Task: estimate the r²SCAN+rVV10 result for Ba40NbGeBi14O16 (I4/mmm).
Answer: G 15 GPa and modulus of elasticity 41 GPa

Q: What does r²SCAN give for AlGaCa2O5 (Ima2, No. 46)?
A: The G is 77 GPa and the modulus of elasticity is 198 GPa.

Q: What does r²SCAN give for ZrHf12N7 (R-3, No. 148)?
A: The G is 74 GPa and the modulus of elasticity is 195 GPa.

Task: estimate the r²SCAN result for ZrTmLiSe4 (P4122, No. 91).
Answer: G 21 GPa and modulus of elasticity 54 GPa

Task: estimate the r²SCAN result for Ir2CuKS4 (P-3m1, No. 164).
Answer: G 34 GPa and modulus of elasticity 90 GPa

Q: What does r²SCAN+U give for Ba4Mn4VO3(PO4)(P2O7)3 (P1)?
A: The G is 26 GPa and the modulus of elasticity is 68 GPa.

Task: estimate the r²SCAN+rVV10 result for InPd2KGe (P4/nmm, No. 129).
Answer: G 16 GPa and modulus of elasticity 43 GPa

Q: What does r²SCAN+rVV10 give for GeAsS3F (C2/m, No. 12)?
A: The G is 11 GPa and the modulus of elasticity is 29 GPa.

Task: estimate the r²SCAN+rVV10 result for Ga7P7H3Cl3 (Pmn21, No. 31).
Answer: G 16 GPa and modulus of elasticity 43 GPa

Task: estimate the r²SCAN+rVV10 result for BiLi7S2 (C2/m, No. 12).
Answer: G 26 GPa and modulus of elasticity 62 GPa

Q: What does r²SCAN give for AlCdLiP2 (I212121, No. 24)?
A: The G is 45 GPa and the modulus of elasticity is 111 GPa.

Q: What does r²SCAN give for Cu5LiAs2Se8 (P-4, No. 81)?
A: The G is 24 GPa and the modulus of elasticity is 63 GPa.